DFT results

compound, space group, case, theory, remark, result
FeAlGe, I4mm, "As substituting for Ge, 1 in 9", r2SCAN meta-GGA, -, DOS near E_F (about ±0.4 eV) 0.192 states/eV per atom; spin polarization near the Fermi level 85.69 %; total spin moment per cell 10 μB; maximum local spin moment 1.457 μB
SrZn3Ga2, P6/mmm, "neutral Zn-on-Ga antisite, 36-atom cell, from the pure elements", r²SCAN+D3(BJ)-ATM, doubtful: it includes the strain energy of another functional's geometry, formation energy E_f -0.06 eV
Sc4FeRh3, I4/mmm, "neutral Sc-on-Rh antisite (site 2 of 2), 32-atom cell, from the pure elements", HSE06 hybrid DFT, doubtful: it includes the strain energy of another functional's geometry, formation energy E_f 3.74 eV
K2PtSb2, Cmcm, -, HSE06 hybrid DFT, -, calculated energy gap 1.09 eV
TiSn3S5Se3, P1, "neutral S vacancy (site 5 of 5), 24-atom cell", DFT-LDA, -, DOS near E_F (about ±0.4 eV) 0.168 states/eV per atom
Zr5ScNbRh5, No. 1, long dopant–dopant distance, r2SCAN meta-GGA, -, DOS near E_F (about ±0.4 eV) 0.669 states/eV per atom; pair interaction energy E_int (negative values indicate attraction) -0.124 eV
GaAl3N3P, Cm, "neutral Ga vacancy (next to 4 N), 32-atom cell", r2SCAN meta-GGA, "doubtful: the moment doesn't fit the electron count, so bands are partly filled on this k-mesh", total spin moment per cell 2 μB; maximum local spin moment 0.511 μB
Mg3Cd4ZnO8, No. 25, "neutral missing magnesium atom (site 2 of 2), pure-element reservoirs, 32-atom supercell", r2SCAN meta-GGA, -, formation energy E_f 7.73 eV